Simulation summary

Q: What does r2SCAN+rVV10 give for the reaction Si-Si + HBr → Si-Br + H-Si of one molecule with one Si-Si bond in amorphous SiO_x (x = 1.75) in a supercell of composition Si₄₀O₇₀ (at one 2.32 Å bond picked as typical, with the attacked Si bonded to 3 O and 1 Si, and the leaving Si to 2 O and 2 Si at angles of 106°, 106° and 117° to the bond) (remark: the glass is a bond-switching model)?
A: The ΔE_ZPE (free gas + empty glass → pre-reactive complex) is 0.07 eV.

Task: estimate the r2SCAN+rVV10 result for the reaction P=O + H2 → P(H)-OH of one molecule with one P=O bond in borophosphosilicate glass with a 3:2:14 molar ratio of boron to phosphorus to silicon (model composition Si₂₈B₆P₄O₇₅) (at one 1.45 Å bond picked for a low product, with the attacked P bonded to 4 O, and the double bond's O to 1 P) (remark: the glass is a bond-switching model).
Answer: ΔE_ZPE (free gas + empty glass → pre-reactive complex) 0.14 eV and reaction-energy zero-point correction ΔZPE (free gas and pristine glass as reference) 0.32 eV